First-principles data

According to PBEsol, BaPdO₃ (barium palladium oxide) [P6₃mc] ([112̄0] axis strained uniaxially by -2.4%) has a mean atomic volume of 14.6 A^3/atom.

At the HSE06 level, Mg₅SSe₄ [I4/mmm] shows a frequency of the lowest Γ-point optical mode (negative values denote imaginary frequencies) of 67.80 1/cm.